First-principles data

Within vdW-DF2, SiH2(NHtBu)2 adsorbed on W(110), with half a layer of O in threefold hollows (2×1) (coverage 0.59 per nm², intact) (remark: at best metastable, as a reacted form is lower in r2SCAN+rVV10) is found to have a minimum H-W distance between adsorbate H and surface W of 2.01 Å.
the gas-phase protolysis Al(C2H5)3 + HBr → Al(C2H5)2Br + C2H6 was studied in r2SCAN-D4//ωB97X-D3(BJ), where its enthalpy of reaction at 298 K equals -187.2 kJ/mol.
the aqueous cleavage of the Si-H bond of SiH2(GeH3)-H (a cluster model of SiGe) by F⁻ with NH4⁺ (3 further explicit waters, etchant at 1 mol/L, its parts already together, associative path) was studied in LC-ωPBE-D3(BJ)/SMD//B3LYP-D4 (remark: this method missed its lab check), where its ΔG_RC relative to isolated reactants (T = 25 °C) equals 32.3 kJ/mol, its ΔG‡(TS1) vs. separated reactants (Si–F formation, 25 °C) equals 70.1 kJ/mol, its G_rel of the intermediate (adduct, 25 °C, separated reactants as reference) equals 56.7 kJ/mol, its Gibbs free energy of TS2 (Si–H bond cleavage with H transfer) relative to the separated reactants at 25 °C equals 99.6 kJ/mol and its ΔG of the product complex vs. separated reactants (25 °C) equals -15.5 kJ/mol.
aqueous [Au(NO3)2]⁻ (linear, singlet, ligand bound by 2 O; ligand, in any protonation state: nitrate) was studied in B3LYP-D4/C-PCM with 12 explicit outer waters, where its average distance between Au and the ligand's coordinating O equals 2.054 Å, its n_HB donated to outer-shell waters equals 0.00 and its number of hydrogen bonds accepted from outer-sphere water molecules equals 5.
Within RPBE//rev-vdW-DF2, the reaction MoCp2Cl2* → Mo(cyclo[CCHCHCHCH])CpCl2* + H* on Mo(110) precovered with 11.4 H per nm² (periodic surface cell of 1.75 square nanometres) (remark: any barrier to entering the layer is left out) is found to have a transition-state energy referenced to the vapour-phase reactant of 0.81 eV.
Within B2GP-PLYP-D3(BJ)//ωB97X-D3(BJ), the gas-phase dissociation SnMe3(NiPr2) → SnMe3 + NiPr2 (remark: not checked against measurements) is found to have a D_0 of 2.72 eV.
Hf₀.₅Zr₀.₅O₂ in the centrosymmetric orthorhombic Pbcn structure with aluminum substituting for 6.25% of the cations and fluorine for 3.12% of the anions (0 GPa, Hf₁₅Zr₁₅Al₂O₆₂F₂ quasirandom supercell, single configuration) was studied in r2SCAN meta-GGA (remark: not checked against measurements), where its shortest pseudocubic lattice parameter equals 4.922 Å, its second-longest pseudocubic lattice parameter equals 5.195 Å and its longest pseudocubic axis equals 5.694 Å.
One impact of a neutral 50 eV Ar atom on fluorinated (1̄11) facet of m-HfO₂ carrying 18.3 F per nm² (θ = 0°, impact point 0.1 Å from the topmost atom, F, trajectory 0.08 Å from F sitting 1.8 Å above the top and 0.69 Å from top-level Hf, T = 0 K, at the instant of maximum force on the projectile) was studied in RPBE on r2SCAN geometries (remark: not checked against measurements; one trajectory, not a mean), where its relative potential energy (reference: substrate at rest, projectile far from the surface) equals 23.22 eV.